Computed values

Within transition-state theory on rev-vdW-DF2//r2SCAN+rVV10, the reaction O-[C3H9Si]* + RuCpEt(CO)2 → O-Ru(C5H5)(CO)2* + [C3H9Si]Et (RuCpEt(CO)2 = dicarbonyl(cyclopentadienyl)(ethyl)ruthenium) at a full inhibitor layer of (dimethylamino)trimethylsilane (bound by SiMe3(NMe2) + H* → SiC3H9* + C2H7N; 2.8 per nm²), less one molecule per cell, on amorphous SiO₂ with 4.1 OH/nm² (1.45 nm² cell, gas at 10 Pa) (remark: not checked against measurements; from a constrained structure, not a true saddle; one patch of a glass that a learned potential made; the slab has a lower form; with estimated vibrations) is found to have a log10 of the rate constant from the adsorbed state in s⁻¹ at 250 °C of -36.9.